Relaxed structures from a DFT study of AlH3Cl adsorbed on Al/Cu-terminated θ-CuAl2(101)

They can include metastable forms and reference structures, such as a clean host or a free molecule. Learned potentials proposed many of the starting structures, and made any amorphous part.

A slab (Al49ClCu24H3), relaxed in rev-vdW-DF2 with the first 30 atoms held:
77
Lattice="12.0884 0 0 -3.0221 11.6434 0 0 0 22.5" pbc="T T F"
Al 3.979 2.763 6
Al 10.023 2.763 6
Al 0.957 6.644 6
Al 7.001 6.644 6
Al -2.065 10.525 6
Al 3.979 10.525 6
Cu 0 1.254 6.348
Cu 6.044 1.254 6.348
Cu 3.022 5.135 6.348
Cu 9.066 5.135 6.348
Cu 0 9.016 6.348
Cu 6.044 9.016 6.348
Al 0.957 3.626 6.696
Al 7.001 3.626 6.696
Al 3.979 7.507 6.696
Al 10.023 7.507 6.696
Al 0.957 11.388 6.696
Al 7.001 11.388 6.696
Al 2.065 1.235 7.896
Al 8.11 1.235 7.896
Al -0.957 5.116 7.896
Al 5.088 5.116 7.896
Al 2.065 8.997 7.896
Al 8.11 8.997 7.896
Cu 3.022 3.607 8.244
Cu 9.066 3.607 8.244
Cu 0 7.488 8.244
Cu 6.044 7.488 8.244
Cu 3.022 11.369 8.244
Cu 9.066 11.369 8.244
Al 5.07 2.081 8.589
Al 11.124 2.092 8.586
Al 8.082 5.943 8.608
Al 2.023 5.958 8.604
Al 5.068 9.841 8.586
Al -0.968 9.862 8.588
Al 3.986 7.451 9.729
Al 9.993 7.476 9.688
Al 7.001 11.335 9.741
Al 0.957 3.581 9.794
Al 7.001 3.561 9.758
Al 0.972 11.333 9.753
Cu 3.011 2.048 10.143
Cu 9.035 2.039 10.129
Cu 6.018 5.922 10.141
Cu 3.01 9.814 10.134
Cu 9.044 9.82 10.124
Cu -0.004 5.943 10.259
Al 0.997 0.483 10.472
Al 6.984 0.511 10.511
Al 10.002 4.401 10.509
Al 0.995 8.252 10.525
Al 6.99 8.279 10.491
Al 3.935 4.403 10.571
Al 11.084 1.919 11.575
Al 5.043 2.021 11.653
Al 8.117 5.933 11.677
Al -1.029 9.782 11.666
Al 5.047 9.782 11.658
Al 2.055 5.892 11.809
Cu 3.062 0.407 12.028
Cu 9.062 0.44 12.025
Cu 6.084 4.334 12.03
Cu 3.086 8.224 12.013
Cu 9.014 8.248 12.008
Cu -0.068 4.217 12.066
Al 1.675 2.464 12.335
Al 7.717 2.541 12.345
Al 4.79 6.501 12.321
Al -1.08 6.973 12.267
Al 7.711 10.34 12.342
Al 1.698 10.294 12.355
H -0.826 4.521 13.482
H 1.91 5.948 13.636
H -0.339 6.967 13.863
Al 0.421 5.468 14.202
Cl 0.511 4.992 16.252

A slab (Al49ClCu24H3), relaxed in rev-vdW-DF2 with the first 30 atoms held:
77
Lattice="12.0884 0 0 -3.0221 11.6434 0 0 0 22.5" pbc="T T F"
Al 3.979 2.763 6
Al 10.023 2.763 6
Al 0.957 6.644 6
Al 7.001 6.644 6
Al -2.065 10.525 6
Al 3.979 10.525 6
Cu 0 1.254 6.348
Cu 6.044 1.254 6.348
Cu 3.022 5.135 6.348
Cu 9.066 5.135 6.348
Cu 0 9.016 6.348
Cu 6.044 9.016 6.348
Al 0.957 3.626 6.696
Al 7.001 3.626 6.696
Al 3.979 7.507 6.696
Al 10.023 7.507 6.696
Al 0.957 11.388 6.696
Al 7.001 11.388 6.696
Al 2.065 1.235 7.896
Al 8.11 1.235 7.896
Al -0.957 5.116 7.896
Al 5.088 5.116 7.896
Al 2.065 8.997 7.896
Al 8.11 8.997 7.896
Cu 3.022 3.607 8.244
Cu 9.066 3.607 8.244
Cu 0 7.488 8.244
Cu 6.044 7.488 8.244
Cu 3.022 11.369 8.244
Cu 9.066 11.369 8.244
Al 5.054 2.066 8.58
Al 11.1 2.08 8.589
Al 2.063 5.957 8.627
Al 8.088 5.968 8.59
Al -0.982 9.841 8.583
Al 5.063 9.84 8.577
Al 0.951 3.56 9.75
Al 6.992 3.602 9.687
Al 10.032 7.454 9.732
Al 7.021 11.309 9.714
Al 4.006 7.485 9.752
Al 0.956 11.33 9.756
Cu 2.98 2.03 10.14
Cu -0.03 5.912 10.132
Cu 2.989 9.81 10.131
Cu 9.05 9.793 10.143
Cu 9.049 2.052 10.161
Cu 6.037 5.956 10.188
Al 0.95 0.48 10.513
Al 7.003 0.47 10.528
Al 3.913 4.397 10.48
Al 7.03 8.22 10.544
Al 0.942 8.263 10.489
Al 9.926 4.429 10.572
Al 5.001 1.966 11.646
Al 11.091 2 11.63
Al 5.03 9.718 11.631
Al 1.997 5.907 11.7
Al -1.008 9.754 11.661
Cu 9.103 0.366 11.949
Cu 5.934 4.247 11.886
Al 8.03 5.863 11.912
Cu 3.02 0.417 12.037
Cu 0.004 4.311 12.021
Cu 3.008 8.19 11.99
Cu 9.1 8.183 12.026
Al 7.75 2.609 12.214
Al 1.65 2.523 12.338
Al -1.273 6.478 12.317
Al 7.706 10.248 12.346
Al 1.655 10.28 12.34
Al 4.706 6.451 12.382
H 8.129 5.566 13.72
H 8.201 3.044 13.764
Al 6.863 4.501 14.099
Cl 5.444 6.661 14.497
H 6.639 3.953 15.563

A slab (Al49ClCu24H3), relaxed in rev-vdW-DF2 with the first 30 atoms held:
77
Lattice="12.0884 0 0 -3.0221 11.6434 0 0 0 22.5" pbc="T T F"
Al 3.979 2.763 6
Al 10.023 2.763 6
Al 0.957 6.644 6
Al 7.001 6.644 6
Al -2.065 10.525 6
Al 3.979 10.525 6
Cu 0 1.254 6.348
Cu 6.044 1.254 6.348
Cu 3.022 5.135 6.348
Cu 9.066 5.135 6.348
Cu 0 9.016 6.348
Cu 6.044 9.016 6.348
Al 0.957 3.626 6.696
Al 7.001 3.626 6.696
Al 3.979 7.507 6.696
Al 10.023 7.507 6.696
Al 0.957 11.388 6.696
Al 7.001 11.388 6.696
Al 2.065 1.235 7.896
Al 8.11 1.235 7.896
Al -0.957 5.116 7.896
Al 5.088 5.116 7.896
Al 2.065 8.997 7.896
Al 8.11 8.997 7.896
Cu 3.022 3.607 8.244
Cu 9.066 3.607 8.244
Cu 0 7.488 8.244
Cu 6.044 7.488 8.244
Cu 3.022 11.369 8.244
Cu 9.066 11.369 8.244
Al 5.047 2.073 8.591
Al 11.108 2.08 8.592
Al 2.057 5.978 8.583
Al 8.087 5.967 8.588
Al -0.987 9.838 8.58
Al 5.063 9.83 8.599
Al 0.947 3.614 9.687
Al 7.002 3.568 9.744
Al 0.955 11.334 9.741
Al 10.03 7.447 9.755
Al 3.991 7.454 9.761
Al 7.003 11.327 9.75
Cu 9.037 2.046 10.134
Cu -0.014 5.938 10.15
Cu 6.017 5.916 10.139
Cu 3.007 9.807 10.142
Cu 2.978 2.028 10.167
Cu 9.07 9.814 10.206
Al 0.964 0.474 10.49
Al 7.021 0.482 10.505
Al 3.958 4.373 10.52
Al 10.021 4.383 10.485
Al 0.971 8.266 10.542
Al 6.964 8.285 10.515
Al 5.069 1.992 11.598
Al 11.064 2.01 11.659
Al 8.026 5.842 11.655
Al 2.018 5.878 11.659
Al -0.97 9.658 11.685
Al 5.082 9.792 11.691
Cu 9.084 0.441 12.023
Cu -0.02 4.331 12.024
Cu 6.043 4.29 12.026
Cu 3.071 8.197 12.041
Cu 8.988 8.151 12.009
Cu 3.03 0.436 12.112
Al 1.658 2.645 12.22
Al 7.73 2.543 12.347
Al -1.426 6.368 12.344
Al 4.694 6.394 12.346
Al 1.784 10.365 12.317
Al 7.911 10.524 12.382
H 2.281 1.302 13.362
H -1.384 9.479 13.426
H 9.066 11.3 13.627
Al -1.373 11.129 13.919
Cl -0.858 11.255 15.966

A slab (Al49ClCu24H3), relaxed in rev-vdW-DF2 with the first 30 atoms held:
77
Lattice="12.0884 0 0 -3.0221 11.6434 0 0 0 22.5" pbc="T T F"
Al 3.979 2.763 6
Al 10.023 2.763 6
Al 0.957 6.644 6
Al 7.001 6.644 6
Al -2.065 10.525 6
Al 3.979 10.525 6
Cu 0 1.254 6.348
Cu 6.044 1.254 6.348
Cu 3.022 5.135 6.348
Cu 9.066 5.135 6.348
Cu 0 9.016 6.348
Cu 6.044 9.016 6.348
Al 0.957 3.626 6.696
Al 7.001 3.626 6.696
Al 3.979 7.507 6.696
Al 10.023 7.507 6.696
Al 0.957 11.388 6.696
Al 7.001 11.388 6.696
Al 2.065 1.235 7.896
Al 8.11 1.235 7.896
Al -0.957 5.116 7.896
Al 5.088 5.116 7.896
Al 2.065 8.997 7.896
Al 8.11 8.997 7.896
Cu 3.022 3.607 8.244
Cu 9.066 3.607 8.244
Cu 0 7.488 8.244
Cu 6.044 7.488 8.244
Cu 3.022 11.369 8.244
Cu 9.066 11.369 8.244
Al 5.063 2.079 8.589
Al 11.121 2.089 8.583
Al 2.023 5.957 8.6
Al 8.093 5.951 8.614
Al 5.067 9.839 8.588
Al -0.97 9.862 8.583
Al 3.983 7.449 9.728
Al 10.022 7.485 9.705
Al 6.999 11.336 9.743
Al 0.953 3.582 9.79
Al 6.995 3.562 9.752
Al 0.968 11.334 9.752
Cu 9.027 2.038 10.129
Cu 3.005 2.052 10.144
Cu 6.019 5.919 10.136
Cu 3.003 9.808 10.134
Cu 9.037 9.818 10.127
Cu -0.004 5.937 10.252
Al 0.999 0.475 10.475
Al 6.979 0.505 10.511
Al 9.991 4.398 10.501
Al 0.986 8.229 10.543
Al 6.981 8.276 10.487
Al 3.919 4.413 10.571
Al 11.075 1.918 11.561
Al 5.035 2.019 11.649
Al -1.017 9.75 11.634
Al 8.086 5.918 11.687
Al 5.035 9.775 11.658
Al 2.047 5.877 11.835
Cu 3.055 0.405 12.027
Cu 9.057 0.434 12.024
Cu 6.07 4.329 12.027
Cu 3.075 8.211 12.015
Cu 9.018 8.236 11.994
Cu -0.092 4.228 12.062
Al 1.663 2.463 12.323
Al 7.706 2.538 12.338
Al 4.792 6.502 12.317
Al -1.245 6.712 12.315
Al 1.671 10.273 12.345
Al 7.697 10.32 12.339
H -0.798 4.449 13.495
H 2.037 5.768 13.638
Al 0.679 5.02 14.29
Cl -0.395 7.066 14.511
H 0.946 4.301 15.67

A slab (Al49ClCu24H3), relaxed in rev-vdW-DF2 with the first 30 atoms held:
77
Lattice="12.0884 0 0 -3.0221 11.6434 0 0 0 22.5" pbc="T T F"
Al 3.979 2.763 6
Al 10.023 2.763 6
Al 0.957 6.644 6
Al 7.001 6.644 6
Al -2.065 10.525 6
Al 3.979 10.525 6
Cu 0 1.254 6.348
Cu 6.044 1.254 6.348
Cu 3.022 5.135 6.348
Cu 9.066 5.135 6.348
Cu 0 9.016 6.348
Cu 6.044 9.016 6.348
Al 0.957 3.626 6.696
Al 7.001 3.626 6.696
Al 3.979 7.507 6.696
Al 10.023 7.507 6.696
Al 0.957 11.388 6.696
Al 7.001 11.388 6.696
Al 2.065 1.235 7.896
Al 8.11 1.235 7.896
Al -0.957 5.116 7.896
Al 5.088 5.116 7.896
Al 2.065 8.997 7.896
Al 8.11 8.997 7.896
Cu 3.022 3.607 8.244
Cu 9.066 3.607 8.244
Cu 0 7.488 8.244
Cu 6.044 7.488 8.244
Cu 3.022 11.369 8.244
Cu 9.066 11.369 8.244
Al 5.054 2.08 8.604
Al 11.108 2.062 8.606
Al 2.056 5.977 8.592
Al 8.097 5.966 8.591
Al 5.076 9.847 8.592
Al -0.961 9.856 8.592
Al 0.922 3.593 9.691
Al 7.014 3.572 9.745
Al 3.996 7.452 9.761
Al 10.034 7.454 9.752
Al 0.958 11.342 9.804
Al 7.012 11.325 9.765
Cu -0.016 5.94 10.132
Cu 6.04 5.932 10.145
Cu 3.015 9.807 10.148
Cu 9.051 9.806 10.138
Cu 9.06 2.048 10.15
Cu 3 2.061 10.201
Al 0.963 0.525 10.52
Al 7.034 0.486 10.519
Al 4.004 4.406 10.488
Al 10.028 4.389 10.501
Al 0.985 8.261 10.48
Al 7.003 8.269 10.515
Al 5.101 2.008 11.624
Al -0.982 9.739 11.589
Al 11.158 2.039 11.687
Al 1.996 5.913 11.669
Al 8.071 5.886 11.665
Al 5.052 9.771 11.667
Cu 9.117 0.451 12.04
Cu -0.013 4.343 12.011
Cu 6.082 4.32 12.027
Cu 3.061 8.176 12.036
Cu 9.091 8.202 12.03
Cu 3.024 0.435 12.103
Al 2.031 3.09 12.249
Al 7.77 2.578 12.345
Al 7.73 10.301 12.348
Al -1.357 6.421 12.35
Al 4.725 6.419 12.364
Al 1.677 10.238 12.351
H 2.295 0.63 13.565
H 2.802 3.174 13.808
Al 2.986 1.709 14.688
Cl 5.096 1.468 14.997
H 2.035 1.778 15.948

A slab (Al49ClCu24H3), relaxed in rev-vdW-DF2 with the first 30 atoms held:
77
Lattice="12.0884 0 0 -3.0221 11.6434 0 0 0 22.5" pbc="T T F"
Al 3.979 2.763 6
Al 10.023 2.763 6
Al 0.957 6.644 6
Al 7.001 6.644 6
Al -2.065 10.525 6
Al 3.979 10.525 6
Cu 0 1.254 6.348
Cu 6.044 1.254 6.348
Cu 3.022 5.135 6.348
Cu 9.066 5.135 6.348
Cu 0 9.016 6.348
Cu 6.044 9.016 6.348
Al 0.957 3.626 6.696
Al 7.001 3.626 6.696
Al 3.979 7.507 6.696
Al 10.023 7.507 6.696
Al 0.957 11.388 6.696
Al 7.001 11.388 6.696
Al 2.065 1.235 7.896
Al 8.11 1.235 7.896
Al -0.957 5.116 7.896
Al 5.088 5.116 7.896
Al 2.065 8.997 7.896
Al 8.11 8.997 7.896
Cu 3.022 3.607 8.244
Cu 9.066 3.607 8.244
Cu 0 7.488 8.244
Cu 6.044 7.488 8.244
Cu 3.022 11.369 8.244
Cu 9.066 11.369 8.244
Al 5.06 2.083 8.587
Al 11.107 2.077 8.57
Al 2.025 5.957 8.594
Al 8.096 5.954 8.602
Al 5.061 9.84 8.585
Al -0.978 9.858 8.578
Al 0.974 3.547 9.71
Al 3.979 7.436 9.749
Al 10.008 7.512 9.707
Al 6.999 11.352 9.704
Al 7.011 3.548 9.762
Al 0.975 11.332 9.752
Cu 3.003 2.031 10.145
Cu 6.008 5.909 10.133
Cu 3.008 9.795 10.142
Cu 9.047 2.023 10.151
Cu -0.04 5.934 10.182
Cu 9.032 9.815 10.158
Al 0.955 0.483 10.516
Al 7.006 0.482 10.501
Al 10.041 4.308 10.487
Al 3.982 4.353 10.507
Al 0.972 8.247 10.512
Al 6.998 8.251 10.471
Al 8.02 5.845 11.603
Al 2.032 5.861 11.62
Al -0.97 9.761 11.591
Al 11.074 1.939 11.673
Al 5.033 1.98 11.656
Al 5.022 9.745 11.666
Cu 0.059 4.219 11.948
Cu 3.056 0.407 12.025
Cu 9.045 0.426 12.044
Cu 6.05 4.292 12.029
Cu 3.044 8.171 12.026
Cu 9.057 8.204 12.064
Al -1.424 6.334 12.19
Al 7.661 10.33 12.245
Al 4.677 6.379 12.344
Al 1.669 10.264 12.348
Al 1.666 2.455 12.363
Al 7.673 2.493 12.359
H 8.421 9.051 13.34
H -1.215 6.252 13.891
Al 9.799 7.644 14.358
Cl -0.887 9.091 15.098
H 8.754 6.974 15.337
